First-principles data

compound & theory & shortest interatomic distance across the interface [Å] & dipole-induced potential shift at the interface [eV] \\
\hline
Fm-3m Co2FeAl(100) on Pnma SrSnO3(010) & r²SCAN+rVV10 & 1.91 & 0.150 \\
FePd(100)/rhombohedral LaAlO$_{3}$(10$\bar{1}$4) & r²SCAN+rVV10 & 2.00 & 0.181 \\
Ti$_{5}$Se$_{4}$(100)/ZnSb$_{2}$O$_{6}$(101) & r²SCAN+rVV10 & 1.71 & -2.51 \\
Cu$_{3}$Sn(100)/Li$_{2}$Te(111) & r²SCAN+rVV10 & 2.65 & 1.07 \\